The F-N pair (F_O–N_i) in m-hafnium oxide (charge +1, spin 1/2, on the O site with 3 Hf at a mean 2.08 Å, about C1 symmetry, nucleus: Hf with 7 O at 2.07 to 2.29 Å and 1 N at 2.27 Å, 2.27 Å from the atom with the most spin) was studied in PBEsol on HSE06 geometries (remark: this charge is never the stable one; the isotropic part lacks core polarization), where its ¹⁷⁷Hf isotropic hyperfine parameter a_iso equals -10.4 MHz and its axial hyperfine constant b of hafnium-177 with A∥ = a + 2b equals -0.26 MHz.